Simulation summary

nitronium nitrate (nitric anhydride) (P6₃/mmc, No. 194) / r2SCAN+D4 / density: 2.21 g/cm³ / energy above competing phases: 37 meV/atom [measured: density = 2000 kg/m³, or 2 g/cm³ (solid, 298 K)]
BaNdInO₄ (Cmcm, No. 63) / r2SCAN / bulk modulus: 122 GPa
K₃ScV₂O₈ (P-3m1, No. 164) / r2SCAN / calculated band gap: 3.52 eV
Y₂GeI₂ (R-3m, No. 166) / HSE06+D3 / formation energy: -1.45 eV/atom
Sc₂O₂Se (P-3m1, No. 164) / HSE06 / calculated band gap: 2.10 eV
LiCaP (Pnma) / r2SCAN+rVV10 / lowest optical vibration at Γ: 119 cm⁻¹ / highest vibration at Γ, with the longitudinal shift: 439 cm⁻¹
hexagonal GST-225 / r2SCAN+D4 / reflectance at 633 nm: 67 % / share of sunlight that a flat surface absorbs: 35 % / share of daylight that a film 10 nm thick passes: 9 %
MgPdAs (F-43m) / PBEsol / resistivity at 300 K of a square wire 8 nm wide: 31.5 μΩ cm
Zr₃Nb₂Ge₃B (Cmc2₁, No. 36) / r2SCAN / magnetic moment: 0.00 μB/atom
Ga₂GeS₄ (P-3m1, No. 164) / r2SCAN+rVV10 / density-of-states mass of the electrons: 0.60 mₑ / electron mass in the lightest direction: 0.31 mₑ / electron mass in the heaviest direction: 0.45 mₑ / electrons' distance to the next band at their edge: 0.35 eV / density-of-states mass of the holes: 7.24 mₑ / hole mass in the lightest direction: 0.98 mₑ
Zr5Tl3Sn (P63/mcm) / r2SCAN / formation energy: -0.26 eV/atom
Ca2WO5 (P21/c) / r2SCAN / electronic permittivity: 4.15 / lowest optical vibration at Γ: 65 cm⁻¹ / highest vibration at Γ, with the longitudinal shift: 875 cm⁻¹ / mean frequency of the polar vibrations: 156 cm⁻¹
AgBr₂ (C2/m, No. 12), wavelength: 633, thickness: 10 / r2SCAN / least plasma energy over polarisations: 0.48 eV / width of the clear window above the lowest plasmon: 0.64 eV / reflectance at 633 nm: 42 % / plasmonic quality −ε1/ε2 at 633 nm: 0.51 / lightness L*: 69 / redness a*: -2
YCd3 (Pm-3m) / r2SCAN / width of the hyperbolic range of photon energy: 0.00 eV / chroma C*: 6 / lightness L*: 80 / redness a*: 2 / yellowness b*: 6 / least plasma energy over polarisations: 6.14 eV
Al₅Si₅C₆N₄ (P3m1, No. 156) / PBEsol / mean linear thermal expansion at 300 K in the full quasi-harmonic approximation by PBEsol: 2.7 10⁻⁶/K / share of the other modes' expansion at 300 K that stiffening modes cancel, by PBEsol: 5 %
Ba₂Au₂Tl (P4/mbm, No. 127) / r2SCAN / volume: 32.0 Å³/atom
Li₅Sc₂TaO₈ (C2, No. 5) / r2SCAN / formation energy: -2.97 eV/atom
AgSn2Se2I (R3m) / r2SCANh / calculated least direct gap: 1.87 eV / density: 5.61 g/cm³
chalcopyrite copper gallium selenide / r2SCAN / density: 5.54 g/cm³ / energy above competing phases: -42 meV/atom / cohesive energy: 3.52 eV/atom [measured: density = 5.56 g/cm³ (chalcopyrite), cohesive energy = 3.456 eV per atom (heat of atomization)]
gamma-palladium dichloride / HSE06+D3 / calculated band gap: 2.12 eV
Sr₃SnBr₄F₄ (P4mm, No. 99) / r2SCAN+rVV10 / density: 5.03 g/cm³ / energy above competing phases: 19 meV/atom / cohesive energy: 4.54 eV/atom
Ti₃O₄F₄ (Pm, No. 6) / r2SCAN / density: 3.21 g/cm³ / cohesive energy: 6.08 eV/atom
Sc₄CI₅ (C2/m, No. 12) / r2SCAN, from the optical spectrum / plasma energy of the free electrons: 1.55 eV
Co₂NiBe₃ (P-3m1, No. 164) / r2SCAN / calculated band gap: 0.00 eV